DFT results

r²SCAN on HSE06 geometries gives B on Si's site next to interstitial H in Si2N2O [Cmc21] (charge -1, spin 1/2, about C1 symmetry, nucleus: B with 1 O at 1.48 Å and 3 N at 1.59 to 1.61 Å, part of the defect, 2.97 Å from the atom with the most spin) (remark: this charge is never the stable one) a ¹¹B quadrupolar coupling constant CQ of 0.26 MHz and a ∫(ρ↑ − ρ↓) dV over the atom's Voronoi cell of 0.000 electrons.
HSE06 gives a nearest-neighbor B_Si–Oᵢ pair in 4H-CSi (4H polytype, charge 0, spin 1/2, on the hexagonal site of Si, about C1 symmetry, nucleus: B with 1 O at 1.38 Å and 2 C at 1.59 Å, part of the defect, 2.59 Å from the atom with the most spin) a ¹¹B quadrupolar coupling constant CQ of 4.33 MHz, an EFG asymmetry (Vxx − Vyy)/Vzz of 0.35 and a ∫(ρ↑ − ρ↓) dV over the atom's Voronoi cell of 0.018 electrons.